Calculated properties

crystal; symmetry; system; theory; remark; enthalpy of formation [eV atom⁻¹]; measured
ordered Co₂Ge₀.₅Si₀.₅; P6̄m2; -; DFT (PBEsol); doubtful: it includes the strain energy of another functional's geometry; -0.3; -
RhP₄; Immm; -; PBE+D3(BJ); -; 0.0; -
BiAgSe₂; P3m1; -; DFT (PBEsol); -; -0.1; BiAgSe2 (P-3m1): formation enthalpy -94.1 kJ/mol (298 K, EMF)
Ru₃Cr₃P₂; Pm; -; DFT-LDA; -; -0.1; -
LiCH₃Se₃; Pna2₁; -; PBE+D3; doubtful: it includes the strain energy of another functional's geometry; 0.0; -
AgPdSi2; Cmcm; -; DFT (PBE); -; -0.1; -
NiCo2Te4; Fd-3m; -; DFT (PBEsol); -; -0.2; -
PbAu₂Sb₂; Cmcm; -; PET-MAD-S 1.6 (machine-learned potential); -; 0.2; -
Pd₂PtFe₉; P4/mmm; -; AM05; doubtful: it includes the strain energy of another functional's geometry; 0.0; -
Ta₁₁MgSi₈; P4/m; -; r2SCAN meta-GGA; doubtful: it includes the strain energy of another functional's geometry; -0.6; -
ordered HfGe₀.₅Si₀.₅O₄; I4̄; -; DFT (PBE); -; -2.9; -
Fe3ZnC; Pm-3m; -; SevenNet-l3i5 (machine-learned potential); -; -0.1; -
Ge₇Si₅; R3; -; r2SCAN meta-GGA; -; 0.0; -
WMo2S6; -; sheet; DFT (PBE); doubtful: it includes the strain energy of another functional's geometry; -0.9; -
BiInNi₆; Pmm2; -; DFT-LDA; -; 0.1; -
Ni₂TiSrP₂; R3m; -; vdW-DF-cx; -; -0.8; -
Zn₅MgO₆; Cm; -; SevenNet-0 (machine-learned potential); -; -1.7; -
TiWSi; P-62m; -; r2SCAN meta-GGA; doubtful: it includes the strain energy of another functional's geometry; -0.5; -
Al₃B₅N₈; Pmm2; -; r²SCAN+rVV10; doubtful: it includes the strain energy of another functional's geometry; -1.0; -
NbVO₄; P2₁/c; -; r2SCAN meta-GGA; doubtful: it includes the strain energy of another functional's geometry; -2.8; -
Nb₂TaP₃; C2; -; PET-OMAD-S (machine-learned potential); -; -1.1; -
Ag₃Ni₂; P3̄m1; -; DFT (PBE); -; 0.4; -
cubic SnBaO₃; -; -; DFT (PBEsol); -; -2.3; -
AlMnCuF₆; P3̄1c; -; PBE+U; -; -2.9; -
Ga₅InP₂As₄; Pm; -; PET-OMAD-S (machine-learned potential); -; -0.3; -
InCuNiCo; F4̄3m; -; RPBE; -; 0.2; -
AlGaCu₃Ce; P2/m; -; RPBE; doubtful: it includes the strain energy of another functional's geometry; -0.3; -
TiIr3Si3Ge; Pm; -; SevenNet-0 (machine-learned potential); doubtful: it relaxed to a cell whose proportions differ from the given one's by over 8%; -0.7; -
ReWS₃Se; -; freestanding sheet; DFT (PBE); -; -0.5; -
Zr₂NbO₆; Immm; -; r2SCAN meta-GGA; -; -3.3; -
TlScTe₂; I4/mcm; -; WC; doubtful: it includes the strain energy of another functional's geometry; -0.8; -
Pb₄C₃Ge; R3m; -; r²SCAN+rVV10; -; 1.2; -